{"compound": "reaction Ir(cod)(Cp)* → Ir(cyclo[CCH2CH2CHCHCH2CH2CH])(Cp)* + H* on Ir(111) precovered with 5.6 CO per nm²", "system": "1.61 nm² cell, cod: 1,5-cyclooctadiene", "method": "harmonic transition-state theory on optB88-vdW//rev-vdW-DF2", "remark": "the same calculation in rev-vdW-DF2 missed its lab check on clean surfaces' barriers; any barrier to entering the layer is left out; may be too fast, as any rise to the separated fragments isn't counted", "log10 of the reaction probability per collision from the gas (300 °C, if the layer doesn't block it)": -0.3}
{"compound": "reaction (CH3)2NNH2* → N(CH3)2* + NH2* on Ru(0001) precovered with 1.3 hfac per nm²", "system": "1.59 nm² cell, hfac: hexafluoroacetylacetonate", "method": "harmonic transition-state theory on r2SCAN+rVV10//rev-vdW-DF2", "remark": "the same calculation in rev-vdW-DF2 missed its lab check on clean surfaces' barriers; any barrier to entering the layer is left out; may be too fast, as any rise to the separated fragments isn't counted", "log10 of the reaction probability per collision from the gas (300 °C, if the layer doesn't block it)": 0.0}
{"compound": "RhH(CO)4* dissociation to Rh(CO)4* + H* on O/Rh(111) with 7.9 O atoms/nm²", "system": "slab cell with a surface area of 1.01 nm²", "method": "harmonic transition-state theory on optB88-vdW//rev-vdW-DF2", "remark": "the same calculation in rev-vdW-DF2 missed its lab check on clean surfaces' barriers; the layer rearranges into a higher form than its reference, and a lower one may exist; the search may have missed a lower arrangement of the layer; the saddle is mainly another motion than the bond's breaking; may be too fast, as any rise to the separated fragments isn't counted", "log10 of the reaction probability per collision from the gas (300 °C, if the layer doesn't block it)": 0.0}
{"compound": "the reaction SiH2I2* → SiHI2* + H* on Si-terminated MnP-type RhSi(011) (axes b < a < c) precovered with 8.8 Cl per nm²", "system": "1.58 nm² cell", "method": "harmonic transition-state theory on RPBE//rev-vdW-DF2", "remark": "any barrier to entering the layer is left out; no saddle, and the path may rise further", "log10 of the reaction probability per collision from the gas (300 °C, if the layer doesn't block it)": -22.0}
{"compound": "the reaction AlCl3* → AlCl2* + Cl* on Al-terminated Al3Ti(110) precovered with 8.6 CH3 per nm²", "system": "1.4 nm² cell", "method": "harmonic transition-state theory on RPBE//rev-vdW-DF2", "remark": "the layer has a lower arrangement that the search missed; the barrier may be far too high, as the path may not begin at the reactant's lowest pose; the surface itself rearranges; counts from the reactant's rearranged layer; the top may be too high, as its layer is in a higher form than the reactant's; the layer is metastable; only an estimate, as no saddle converged; may be too fast, as any rise to the separated fragments isn't counted", "log10 of the reaction probability per collision from the gas (300 °C, if the layer doesn't block it)": -36.1}
{"compound": "cleavage of adsorbed SiH3N(CH3)2 to adsorbed SiH2N(CH3)2 plus adsorbed H on Ru/Si-terminated CsCl-type RuSi(110) precovered to 2.1 tmm per nm²", "system": "0.97 nm² cell, tmm: trimethylenemethane", "method": "harmonic transition-state theory on optB88-vdW//rev-vdW-DF2", "remark": "the same calculation in rev-vdW-DF2 missed its lab check on clean surfaces' barriers; may be too fast, as any rise to the separated fragments isn't counted", "log10 of the reaction probability per collision from the gas (300 °C, if the layer doesn't block it)": 0.0}
{"compound": "H loss from AlH(CH3)2* to give Al(CH3)2* and H* on the Al-terminated (100) facet of RuAl already carrying 22.3 Ru adatoms per nm²", "system": "slab cell with a surface area of 1.07 nm²", "method": "harmonic transition-state theory on RPBE//rev-vdW-DF2", "remark": "the layer has a lower arrangement that the search missed; the program warned about an electronic state; the layer is metastable", "log10 of the reaction probability per collision from the gas (300 °C)": 0.0}
{"compound": "elementary step NbI5* → NbI4* + I* on the I-precovered (5.2 per nm²) Si-terminated NbSi2(10-12) surface", "system": "slab cell with a surface area of 1.53 nm²", "method": "harmonic transition-state theory on rev-vdW-DF2", "remark": "this method missed its lab check on clean surfaces' barriers; any barrier to entering the layer is left out; only an estimate, as no saddle converged; may be too fast, as any rise to the separated fragments isn't counted", "log10 of the reaction probability per collision from the gas (300 °C, if the layer doesn't block it)": 0.0}
{"compound": "the reaction MoH2Cp2* → MoHCp2* + H* on Si-terminated tetragonal MoSi2(112) precovered with 6.1 Cl per nm²", "system": "1.65 nm² cell", "method": "harmonic transition-state theory on RPBE//rev-vdW-DF2", "remark": "the surface itself rearranges; the layer rearranges into a higher form than its reference, and a lower one may exist; the search may have missed a lower arrangement of the layer; may include a further rebuilding of the surface; getting through the layer probably has a higher barrier; may be too fast, as any rise to the separated fragments isn't counted", "log10 of the reaction probability per collision from the gas (300 °C, if the layer doesn't block it)": -24.1}
{"compound": "reaction Ti(CH3)Cl3* → Ti(CH3)Cl2* + Cl* on Al-terminated γ-TiAl(110) precovered with 8.8 Cl per nm²", "system": "slab cell with a surface area of 1.37 nm²", "method": "harmonic transition-state theory on optB88-vdW//rev-vdW-DF2", "remark": "the same calculation in rev-vdW-DF2 missed its lab check on clean surfaces' barriers; the surface itself rearranges; counts from the reactant's rearranged layer; the top may be too high, as its layer is in a higher form than the reactant's; the search may have missed a lower arrangement of the layer; may include a further rebuilding of the surface; the layer is metastable; only an estimate, as no saddle converged; may be too fast, as any rise to the separated fragments isn't counted", "log10 of the reaction probability per collision from the gas (300 °C, if the layer doesn't block it)": -28.2}
{"compound": "dissociation of adsorbed MoO2I2 into adsorbed MoO2I and I on CO-precovered Mo(321) (7.2 CO per nm²)", "system": "slab cell with a surface area of 1.11 nm²", "method": "harmonic transition-state theory on rev-vdW-DF2", "remark": "this method missed its lab check on clean surfaces' barriers; the saddle has no imaginary mode on a rigid slab; the surface itself rearranges; the layer rearranges into a higher form than its reference, and a lower one may exist; may be too fast, as any rise to the separated fragments isn't counted", "log10 of the reaction probability per collision from the gas (300 °C, if the layer doesn't block it)": 0.0}
{"compound": "H loss from SiH2I2* to give SiHI2* and H* on the Si-terminated (10-12) facet of TaSi2 already carrying 9.2 Cl adatoms per nm²", "system": "slab cell with a surface area of 1.53 nm²", "method": "harmonic transition-state theory on rev-vdW-DF2", "remark": "this method missed its lab check on clean surfaces' barriers; the layer has a lower arrangement that the search missed; the surface itself rearranges; counts from the reactant's rearranged layer; the top may be too high, as its layer is in a higher form than the reactant's; may include a further rebuilding of the surface; the layer is metastable", "log10 of the reaction probability per collision from the gas (300 °C, if the layer doesn't block it)": -18.1}